Computed values

r2SCAN with HSE06 band edges run on film of Sc5Sn3 on InAlP2(110) (remark: this method failed its lab check) finished: Schottky barrier Φn = 0.97 eV, Schottky barrier Φp = 1.26 eV
r2SCAN+rVV10 with HSE06 band edges run on P63/mmc Nb4AlC3(0001) on Pnnm PtO2(110) (remark: this method failed a lab check: a barrier's change between two metals on one substrate) finished: Schottky barrier Φn = 1.13 eV, Schottky barrier Φp = 0.99 eV
r2SCAN with HSE06 band edges run on film of Sc5Si3 on AlN(0001) (remark: this method failed its lab check) finished: Schottky barrier Φn = 2.14 eV, Schottky barrier Φp = 3.47 eV
r2SCAN with HSE06 band edges run on film of α-FeSi2 on BP(001) (remark: this method failed a lab check: a barrier's change between two contacts on one III–V crystal; this method failed a lab check: a barrier's change between two nitrides or other such compounds on Si or Ge) finished: Schottky barrier Φn = 1.34 eV, Schottky barrier Φp = 0.60 eV